DFT results

| Crystal | Symmetry | Theory | Remark | Result |
|---|---|---|---|---|
| BaCo2Si2 | I4/mmm | RPA@r2SCAN | doubtful: it includes the strain energy of another functional's geometry | E$_{form}$ -0.37 eV per atom |
| Fe$_{2}$MnPd | No. 225 | hybrid DFT (HSE06) | - | calculated band-gap energy 0.00 eV |